Calculated properties

Fe7Co6Ni (P2/m); DFT-PBE; DOS within ~0.4 eV of EF: 0.808 states/eV per atom; spin polarization ratio near the Fermi energy: -62.45 %; highest spin moment of any atom: 2.819 Bohr magnetons
Pt7Si4 (#44), at 8 GPa; DFT (r2SCAN); DOS within ~0.4 eV of EF: 0.283 states/eV per atom
WMoAl10 (#149), at 16 GPa; DFT (r2SCAN); DOS within ~0.4 eV of EF: 0.152 states/eV per atom
W3C (#62); DFT (LDA); DOS within ~0.4 eV of EF: 0.432 states/eV per atom
Li3Co2NiO6 (#12), +1.6% biaxial strain in the (001) plane; DFT (LDA); DOS within ~0.4 eV of EF: 0.470 states/eV per atom; spin polarization ratio near the Fermi energy: 33.75 %; highest spin moment of any atom: 0.828 Bohr magnetons
PdS2 (#61); LDA (VWN); DOS within ~0.4 eV of EF: 0.228 states/eV per atom
Li2SrTa2S7 (#139); DFT-PBE; DOS within ~0.4 eV of EF: 0.146 states/eV per atom
NbMoS3Se (#156), at 3 GPa; r²SCAN+D3(BJ); DOS within ~0.4 eV of EF: 0.344 states/eV per atom
RbAgCuBr4 (P42/mmc), -2% biaxial strain in the (100) plane; r²SCAN+D3(BJ); DOS within ~0.4 eV of EF: 0.170 states/eV per atom
orthorhombic Ni2Ge, -0.5% biaxial strain in the (100) plane; DFT-PBE; DOS within ~0.4 eV of EF: 0.483 states/eV per atom; strain energy: 0.360 meV/atom; average of the two in-plane principal stresses (tension taken as positive): -0.998 GPa
HfRu3AlN3 (#187); rVV10; DOS within ~0.4 eV of EF: 0.512 states/eV per atom
PbFe2OS2 (#59), on the lattice of BaFe2OS2; SCAN; DOS within ~0.4 eV of EF: 0.327 states/eV per atom; spin polarization ratio near the Fermi energy: -94.57 %; highest spin moment of any atom: 3.479 Bohr magnetons
Hf2ZrSnS8 (#160); DFT (r2SCAN); DOS within ~0.4 eV of EF: 0.304 states/eV per atom
HfWTi2O8 (#65); optB88-vdW; DOS within ~0.4 eV of EF: 0.463 states/eV per atom; spin polarization ratio near the Fermi energy: 34.52 %; highest spin moment of any atom: 0.798 Bohr magnetons
Sn3C2Ge (#156); DFT (r2SCAN); DOS within ~0.4 eV of EF: 0.141 states/eV per atom
pyrite-type PdSb2; DFT-PBE; DOS within ~0.4 eV of EF: 0.374 states/eV per atom